Calculated properties

Calculations on FeO (C2/c) with r2SCAN+U yield a formation enthalpy of -1.4 eV/atom. Experimentally, FeO (Fm-3m) has a formation enthalpy of -63.7 kcal/mol (nominal FeO).